First-principles data

| compound | symmetry | case | theory | result |
|---|---|---|---|---|
| AuCs₃HCl | P2₁/m | Mössbauer hyperfine parameters of 197Au | r2SCAN+rVV10 | Mössbauer quadrupole splitting of gold 0.08 mm/s; electric field gradient Vzz at Au 0.65 ×10²¹ V/m²; EFG asymmetry (Au) 0.89 |
| IrRhLa₃ | C2/m | Mössbauer hyperfine parameters of 193Ir | DFT-r2SCAN | Mössbauer quadrupole splitting of iridium -2.28 mm/s; electric field gradient Vzz at Ir -14.7 ×10²¹ V/m²; EFG asymmetry (Ir) 0.16 |